Calculated properties

## amorphous Nb0.7Ba0.3O2.05 on Ge
dielectric-dependent PBE0 results
remark: a learned potential made the glass; this method failed its lab check
calculated gate dielectric bandgap: 5.666 eV

## WSi₂(110)/Be₂C(111) interface
r2SCAN+rVV10 with HSE06 band edges results
remark: this method failed a lab check: a barrier's change between two metals on one substrate
n-type Schottky barrier: 1.25 eV
p-type Schottky barrier: 0.66 eV

## O-terminated diamond(001) contacted by RhBi₂
r2SCAN with HSE06 band edges results
remark: this method failed its lab check
n-type Schottky barrier: 2.99 eV
p-type Schottky barrier: 2.31 eV

## amorphous Ho0.8Zr0.2O1.37N0.15 on GaN
dielectric-dependent PBE0 results
remark: a learned potential made the glass; 4f levels left out
calculated gate dielectric bandgap: 4.779 eV

## ZrAg on Si(001)
r2SCAN with HSE06 band edges results
remark: this method failed its lab check
n-type Schottky barrier: 0.18 eV
p-type Schottky barrier: 0.94 eV

## HgCdTe₂(001) [zincblende (100)] on Te(101̄0)
r2SCAN+rVV10 results
separation work: 0.28 J m⁻²
closest atomic contact across the interface: 3.41 Å
interface dipole: 0.14 eV

## Ni(001) on Ta-ended TaN(0001) (tungsten carbide structure)
r2SCAN+rVV10 results
ideal work of separation (W_sep): 6.25 J m⁻²
work of adhesion W_ad (at most 2γ_metal): 5.83 J m⁻²
wetting angle: 0 °
interfacial spacing d: 2.06 Å

## R-3c Al2O3(0001) on Pm-3m NiAl(111), which rearranged
r2SCAN+rVV10 results
remark: an idealized interface; this method failed its lab check
frozen-ion inverse interfacial capacitance: 1.1 m²/F
extra SiO₂-equivalent thickness with electronic screening only: 0.4 Å